Computed values

| compound | space group | system | method | volume per atom [Å^3/atom] |
|---|---|---|---|---|
| AgLiS | Cmcm, no. 63 | - | PET-OMAD-S (machine-learned potential) | 18 |
| ZnSiPAs | R3m, no. 160 | - | PBE | 21 |
| ZrSi2O6 | C222, no. 21 | pressurized to 2 GPa | PET-OMAD-S (machine-learned potential) | 17 |
| LaP3O8 | Cm, no. 8 | - | PBEsol | 12 |
| ordered Ga0.8Al0.2N | I-4m2, no. 119 | -0.75% (100) biaxial strain | GFN1-xTB (tight binding) | 13 |
| RhSBr | Pmmn | - | rev-vdW-DF2 | 22 |
| ordered Mg0.5Cd0.5Si0.5Ge0.5O3 | R3, no. 146 | - | PET-OMat-S (machine-learned potential) | 10 |
| Co2AgAl3 | Cm, no. 8 | - | PBEsol | 13 |
| ordered In0.25Ga0.5Al0.25As | Cm, no. 8 | uniaxial strain ε = -1.5% along [001] | LDA | 23 |
| ZrTi2N3 | P-3m1, no. 164 | - | PBE | 10 |
| CsLuS2O8 | C2/m, no. 12 | +1.5% (100) biaxial strain | PBE | 19 |
| LaBiAl2O6 | R32, no. 155 | +1.5% (0001) biaxial strain | PET-OMAD-S (machine-learned potential) | 11 |